DFT results

crystal  case  functional  remark  isotropic component of the aluminum-27 hyperfine interaction [MHz]  ²⁷Al dipolar hyperfine coupling b (A$_∥$ = a$_{iso}$ + 2b) [MHz]
corundum (aluminum(III) oxide)  vacancy–Si complex (V$_{O}$–Si$_{Al}$), charge 0, spin 1/2, about C1 symmetry, nucleus: Al with 5 O at 1.87 to 2.05 Å, 3.11 Å from the atom with the most spin  HSE06  this charge is never the stable one; the isotropic part lacks core polarization  490  19.0